Computed values

At the HSE06 level, strontium tin fluoride (Sr2SnF8) (C2/m) shows a volume of 16 Å3/atom. According to HSE06, calcium platinum germanide (CaPtGe) (P63/mmc) (remark: doubtful: it includes the strain energy of another functional's geometry) has a heat of formation of -0.9 eV/atom. According to PBEsol, the Sc-Ni-Ga compound ScNiGa5 (P4/mmm) has an electrical resistivity at 300 K of 14 μΩ cm. According to r2SCAN, cesium silver rhodium chloride (Cs2AgRhCl6) (Fm-3m) (in the Cs2KRhCl6 lattice) (remark: doubtful) has a relative permittivity ε_r (electronic contribution, averaged over directions) of 3.929 and a n_∞ (orientational average) of 1.982. At the r2SCAN level, ZnMoN2 (P63/mmc) shows a volume of 10 Å3/atom. At the HISS level, the La-Ag-Zn compound LaAgZn2 (F-43m) (in the ScAgZn2 lattice) shows a DOS near E_F (about ±0.2 eV) of 0.252 states/eV per atom and a ⟨v_F⟩ of 6.429 10⁵ m/s. According to PBEsol, Ge5SSe2Te2 (Cm) (remark: without LO-TO splitting) has a highest Γ-point phonon frequency of 235 cm-1. According to DD-r2SCANH, NaAg2ScCl6 (R-3) (+2% uniaxial strain along [1-100], other dimensions held) (remark: doubtful: differences from other cells or methods may come from unequal k-meshes, smearings or other settings) has a calculated E_g^dir of 6.180 eV. At the PBEsol level, CN (Pnnm) (+1% biaxial strain in the (010) plane) shows a volume of 6 Å3/atom. According to WC, ordered Sn0.1Si0.5Ge0.4 (Imm2) (remark: doubtful: it includes the strain energy of another functional's geometry) has a mixing enthalpy with respect to Imm2 SnGe9 and Imm2 SnSi9 of 29.80 meV per atom. At the SevenNet-0 (machine-learned potential) level, the Co-Al compound CoAl3 (Cmcm) shows a heat of formation of -0.3 eV/atom. In the lab, CoAl3 (phase not stated) shows a formation enthalpy of -36.4 kcal/mol (298 K). At the PBEsol level, zinc silicate (Zn2SiO4) (Cmc21) shows a hole effective mass m_h* harmonically averaged over directions of 1.105 m_e and a maximum phonon frequency at Γ (simulation cell) of 801.6 cm-1.